{"formula": "TaNb2Mo5", "sg": "I4/mmm", "case": "Zr substituting for Nb, 1 in 8", "xc": "r2SCAN+SOC", "remark": "doubtful: it includes the strain energy of another functional's geometry", "substitution energy [eV]": 0.52}
{"formula": "ZnO2", "sg": "Pa-3", "xc": "HSE12", "theoretical direct band gap [eV]": 5.194}
{"formula": "FeVTa₆(100) slab", "sg": "I4/mmm", "case": "t_film = 4.5 Å", "xc": "DFT-HSE06", "theoretical electronic band gap [eV]": 0.00}
{"formula": "Pt₂YMg(110) slab", "sg": "Fm-3m", "case": "t_film = 9.4 Å", "xc": "DFT (LDA)", "theoretical electronic band gap [eV]": 0.00}
{"formula": "La4SnPb3O4", "sg": "I4mm", "xc": "rev-vdW-DF2", "theoretical electronic band gap [eV]": 0.00}
{"formula": "Mg₂SeI₂", "case": "isolated sheet", "xc": "DFT-r2SCAN", "EA [eV]": 3.25}
{"formula": "Ga₂In₂P₃As(010) slab", "sg": "Cm", "case": "t_film = 10.1 Å", "xc": "SCAN+rVV10", "ionization potential [eV]": 5.45}
{"formula": "GdCa₂O₃", "sg": "C2/m", "xc": "DFT-HSE06", "average DOS within approximately ±0.4 eV of the Fermi level [states/eV per atom]": 0.145, "maximum atom-resolved spin moment [μB]": 7.068}
{"formula": "rhombohedral BiBaO₃", "sg": "R-3", "case": "substitutional Li on the Bi site (Li_{Bi}) (site 1 of 2), 1 of 6 replaced", "xc": "SG4", "remark": "doubtful: it includes the strain energy of another functional's geometry", "substitution energy [eV]": 0.22}
{"formula": "rutile GeO2", "sg": "P42/mnm", "case": "Ta substituting for Ge, 1 in 8", "xc": "optB88-vdW", "remark": "doubtful: it includes the strain energy of another functional's geometry", "substitution energy [eV]": -2.79}
{"formula": "Cu₂AgPS₄", "sg": "Pmn2₁", "case": "substitutional Mn on the Ag site (Mn_{Ag}), 1 of 4 replaced", "xc": "DFT-r2SCAN", "total spin magnetic moment of the cell [μB]": 4, "maximum atom-resolved spin moment [μB]": 3.956}
{"formula": "ordered Cd₀.₇₅Hg₀.₂₅As₂", "sg": "C222", "xc": "DFT-r2SCAN", "volume [Å3/atom]": 25.6}
{"formula": "SnPd₂Y(10-10) slab", "sg": "P6₃/mmc", "case": "t_film = 11.8 Å", "xc": "r2SCAN+SOC", "average DOS within approximately ±0.2 eV of the Fermi level [states/eV per atom]": 0.465}
{"formula": "Ir₃Sc₂Y(110) slab", "sg": "P4/mmm", "case": "t_film = 9.2 Å", "xc": "SOGGA", "electron work function [eV]": 4.00}
{"formula": "Al₄Co₅Fe", "case": "(110) slab, thickness ~8 Å, Zn replacing the outermost Al atoms", "xc": "DFT-PBEsol", "net spin moment [μB/atom]": 0.56}
{"formula": "SnLi₂O₃(100) slab", "sg": "Cmc2₁", "case": "t_film = 5.0 Å", "xc": "r2SCAN+rVV10", "EA [eV]": 3.52}
{"formula": "Zn₂HgMgS₄", "sg": "R3m", "xc": "PET-OMat-S (machine-learned potential)", "single-crystal elastic constant C44 [GPa]": 20.58, "Poisson's ratio (Voigt–Reuss–Hill average)": 0.322, "aggregate compressional wave velocity VP [km/s]": 4.505, "S-wave velocity of the polycrystalline material [km/s]": 2.308, "Debye temperature (elastic) [K]": 272.6}
{"formula": "AuI", "sg": "C2/m", "xc": "DFT (LDA)", "theoretical direct band gap [eV]": 1.407}
{"formula": "InNbO4", "sg": "P2/c", "case": "Re substituting for Nb, 1 in 4", "xc": "DFT-HSE06", "substitution energy [eV]": 5.13}
{"formula": "SnBeSb₂", "case": "(110) slab, roughly 11 angstroms thick, using the ordered phase's crystallographic axes, outermost antimony atoms replaced by bismuth", "xc": "v2-sregTM", "theoretical electronic band gap [eV]": 0.00}
{"formula": "Rh2In9", "sg": "P21/c", "case": "(001) surface, 9.7 Å film", "xc": "DFT-r2SCAN", "electron work function [eV]": 4.17}
{"formula": "ZrLaGe", "sg": "I4/mmm", "case": "substitutional Sn on the Ge site (Sn_{Ge}), 1 of 10 replaced", "xc": "DFT-r2SCAN", "substitution energy [eV]": 0.38}
{"formula": "In₂Pt₄LaCa(11-20) slab", "sg": "P-6m2", "case": "t_film = 9.2 Å", "xc": "DFT-PBEsol", "E_surf [J/m^2]": 1.14}
{"formula": "Cu₄Ni₃Hf₂(001) slab", "sg": "C2/m", "case": "t_film = 18.1 Å", "xc": "DFT-PBEsol", "E_surf [J/m^2]": 1.89}
{"formula": "Cu3SbSe4", "sg": "I-42m", "xc": "DFT-r2SCAN", "average DOS within approximately ±0.4 eV of the Fermi level [states/eV per atom]": 0.334}
{"formula": "Cu₂PbO₂", "sg": "I4₁/amd", "xc": "DFT-PBEsol", "remark": "doubtful", "hole effective mass (harmonic mean over directions) [mₑ]": 0.941}
{"formula": "Cu₃Ag₂Co(10-10) slab", "sg": "P-3m1", "case": "t_film = 9.2 Å", "xc": "DFT-HSE06", "electron work function [eV]": 4.15}
{"formula": "La₃CaSe₄", "sg": "Pm-3m", "case": "neutral Ca-on-Se antisite (Ca_{Se}) (next to 6 La), 32-atom simulation cell, with respect to the elemental phases", "xc": "r2SCAN+SOC", "remark": "doubtful: it includes the strain energy of another functional's geometry", "energy of formation [eV]": 7.58}
{"formula": "VOF", "sg": "P4₁2₁2", "xc": "PBEsol+DMFT", "theoretical electronic band gap [eV]": 1.82}
{"formula": "TaCo", "sg": "Cmcm", "xc": "PET-OMat-S (machine-learned potential)", "volume [Å3/atom]": 14.2}
{"formula": "ZnCd₃STe₃(11-20) slab", "sg": "R3m", "case": "t_film = 4.4 Å", "xc": "HSE12", "theoretical direct band gap [eV]": 3.176}
{"formula": "Ag₈Au(110) slab", "sg": "I4/mmm", "case": "t_film = 12.2 Å", "xc": "DFT-r2SCAN", "theoretical electronic band gap [eV]": 0.00}